formula, space group, system, functional, E_vac − E_CBM [eV]
SrLaGaO₄ (100) surface, I4mm, film thickness 9.6 Å, PBE, 1.56
cubic Ag₂O (111) surface, -, film thickness 5.4 Å, BLYP, 4.34
ordered Sn₀.₅Ge₀.₅Se₀.₅Te₀.₅ (112̄0) surface, R3m, film thickness 6.3 Å, HSE06@PBE, 4.01
In₄O₃Te₃ (010) surface, Cm, film thickness 8.3 Å, LDA, 4.80